DFT results

PBEsol gives RbLiCuAs in P21/m (+3% biaxial strain in the (001) plane, other dimensions held) a theoretical smallest direct gap of 0.818 eV.

r2SCAN gives RuTi2O6 in P312 (+1.5% biaxial strain in the (0001) plane, other dimensions held) a mean distance to the nearest neighbour of 1.986 Å, a shortest distance from Ru to its first shell of neighbours of 2.002 Å and a longest distance from Ru to its first shell of neighbours of 2.002 Å.

r2SCAN gives Au3Sb2 in Ibam, #72 a density of 12.29 g/cm³, a mean distance to the nearest neighbour of 2.757 Å, a lattice constant a of 6.695 Å, a lattice constant b of 11.42 Å, a lattice constant c of 5.895 Å and a mean distance from the Au site to its 10 nearest neighbours of 3.092 Å.

rVV10 gives SnPbAs2 in R3m, #160 (remark: without LO-TO splitting) a top optical phonon of 145 cm-1.

HSE06 gives SrCaP4 in C2 (at 2 GPa) a theoretical band gap of 0.00 eV.

HSE12s gives Mg3HgS3Se in Amm2, #38 (in the unit cell of Cd3HgS3Se) a theoretical band gap of 2.41 eV.

PET-OMAD-S (machine-learned potential) gives Ag9Al5Zn in R3, #146 a volume of 17.5 Å³/atom.

HSE06 predicts that Ta3Ag2 in I4/mmm (remark: doubtful: it includes the strain energy of another functional's geometry) has an energy of formation of 0.15 eV/atom.